DFT results

formula & case & theory & remark & result \\
\hline
initially bare Si(100), with buckled dimers (p(2×2)), after adding 10.2 Cl per nm² & one impact of a neutral 35 eV Ar atom, incident along the normal, aimed at a point 0.1 Å from the highest Si atom, on a line that passes 1.85 Å from Cl 1.0 Å above the top and 0.10 Å from Si at the top, slab at 0 K & RPBE on r2SCAN geometries & not checked against measurements; one trajectory, not a mean & E_final − E_initial (relaxed slab + outgoing species at rest vs. untouched slab + free projectile) 1.01 eV \\
GaN & Ga-site vacancy adjacent to an In-on-Ga substitution, total magnetic moment 2 μB for q = -1 and 1 μB for q = -2, metastable configuration at q = -2 & HISS & such barriers missed their lab check, and real ones can be far lower & non-radiative electron-capture barrier by Marcus theory, starting from charge state -1 0.39 eV; Marcus barrier height for hole trapping at the defect with charge -2 0.89 eV \\